Calculated properties

At the r2SCAN+rVV10 level, a neutral Bi-on-Fe antisite in FeBiO4 [I41md] (36-atom cell) (remark: doubtful: the cells may be in different spin or electronic states, so their differences needn't come from the stated change) shows a density of states within about 0.4 eV of the Fermi level of 0.183 states/eV per atom, a spin polarisation near the Fermi level of -9.40 %, a net spin moment of the cell of 15.89 μB and a largest spin moment on one atom of 3.817 μB.
At the HSE06 level, the (010) surface plane of Ni-In compound NiIn2 [No. 70] (7.0 Å thick film) shows a calculated band gap of 0.00 eV.
According to rev-vdW-DF2, the (100) surface plane of francium thallium chloride (FrTl2Cl3) [No. 139] (9.4 Å thick film) has an electron affinity of 2.19 eV.
According to PET-MAD-S 1.6 (machine-learned potential), the point defect W_Hf (6-fold site) in hafnium vanadium tin antimonide (Hf10VSnSb4) [No. 5] (on 1 of 20 sublattice sites) has a substitution energy of 1.26 eV.
At the r2SCAN level, the (100) surface of BaAg2Al2 [I4/mmm] (8.9 Å film) shows a density of states within about 0.2 eV of the Fermi level of 0.595 states/eV per atom.
At the PBEsol level, the (010) surface of Ti3Sn [Cmcm] (5.2 Å film) shows a work function of 4.34 eV.
At the AM05 level, the (100) surface plane of CaRuAsF [No. 129] (12.1 Å thick film) (remark: doubtful: it includes the strain energy of another functional's geometry) shows a surface energy of 1.35 J/m2.
According to PBEsol, yttrium manganese nickel germanide (YMnNiGe2) [No. 119] (remark: without LO-TO splitting) has a highest zone-center phonon of 292 cm-1.